First-principles data

GeSiAs (R-3m) | HSE06 | minimum vertical separation between the two lowest conduction bands near the CBM (HSE06, up to 5 eV) 0.20 eV | limited density-of-states mass md for electrons with the HSE06 hybrid functional 1.10 m_0
BePt₂S₃ (#119), carriers: both | HSE06 | minimum vertical separation between the two lowest conduction bands near the CBM (HSE06, up to 5 eV) 1.47 eV | smallest eigenvalue of the HSE06 hole effective mass tensor 0.67 m_0 | assured m*_DOS,h (HSE06) 2.03 m_0 | HSE06 hole complexity factor 2.9 | assured HSE06 complexity factor for holes 2.9 | minimum same-k energy spacing between the topmost valence band and the next near the valence band maximum in HSE06 0.18 eV
ordered CdSe₀.₂S₀.₈ (#160) | HSE06 | minimum vertical separation between the two lowest conduction bands near the CBM (HSE06, up to 5 eV) 1.05 eV | limited density-of-states mass md for electrons with the HSE06 hybrid functional 0.16 m_0
chalcopyrite ZnSnN2 (I-42d) | HSE06 | minimum vertical separation between the two lowest conduction bands near the CBM (HSE06, up to 5 eV) 2.68 eV
InAsSe₃ (#160) | HSE06 | minimum vertical separation between the two lowest conduction bands near the CBM (HSE06, up to 5 eV) 0.91 eV | limited density-of-states mass md for electrons with the HSE06 hybrid functional 0.24 m_0
BeGaAsTe (#31) | HSE06 | minimum vertical separation between the two lowest conduction bands near the CBM (HSE06, up to 5 eV) 0.00 eV
HgZnBe₂Te₄ (#82) | HSE06 | minimum vertical separation between the two lowest conduction bands near the CBM (HSE06, up to 5 eV) 0.58 eV | HSE06 max(m*_DOS,e, m*_DOS,h) 0.54 m_0
Li₂ZnTe₂ (#43), carriers: both | HSE06 | minimum vertical separation between the two lowest conduction bands near the CBM (HSE06, up to 5 eV) 0.38 eV | smallest eigenvalue of the HSE06 hole effective mass tensor 0.50 m_0 | HSE06 hole effective mass along the heaviest direction 0.84 m_0 | assured m*_DOS,h (HSE06) 0.64 m_0 | HSE06 hole complexity factor 1.0 | assured HSE06 complexity factor for holes 1.0
ZnGaAsS (#160) | HSE06 | minimum vertical separation between the two lowest conduction bands near the CBM (HSE06, up to 5 eV) 0.58 eV
ZnSi₂As₂ (#141) | HSE06 | minimum vertical separation between the two lowest conduction bands near the CBM (HSE06, up to 5 eV) 0.21 eV | limited density-of-states mass md for electrons with the HSE06 hybrid functional 0.12 m_0
DyAgSe₂ (#109) | HSE06 (remark: without spin-orbit coupling) | minimum vertical separation between the two lowest conduction bands near the CBM (HSE06, up to 5 eV) 0.11 eV
Pt3As2Se9 (P31m), carriers: electrons | HSE06 | minimum vertical separation between the two lowest conduction bands near the CBM (HSE06, up to 5 eV) 0.04 eV | limited density-of-states mass md for electrons with the HSE06 hybrid functional 1.41 m_0